DFT results

Sb2RuFeO6 (R3) | RPBE | net magnetization 0.38 μ_B/atom
tetragonal Co3Au3Sb2 (P4mm) | DFT (PBEsol) | net magnetization 0.46 μ_B/atom
orthorhombic CdMnO2 (Pmmm) | DFT (PBE) | net magnetization 0.00 μ_B/atom
monoclinic CoCd3O4 (Pm) | DFT-LDA | net magnetization 0.00 μ_B/atom